When a free-standing HfO2 slab (parent phase: polar orthorhombic Pca21, orientation: (001), cation layers: 6) (polar axis c, 1×2 cell, with 2 × (OH⁻ added on the positive face and H⁺ added on the negative face), doped with 2 Sm for Hf and 1 O vacancy per 52 Å² cell, dopants in the middle layers) is calculated with r²SCAN on r²SCAN+rVV10 geometries (remark: not checked against measurements; the doped film is only metastable), the solution energy (taking up bixbyite Sm2O3 and giving off monoclinic HfO2) is -0.068 eV per Sm.